Simulation summary

HSE06 run on V2SiO5 (I4_1/amd) finished: net spin moment = 0.00 Bohr magnetons per atom
r2SCAN run on SrLuCuS3 (Cmcm) finished: net spin moment = 0.00 Bohr magnetons per atom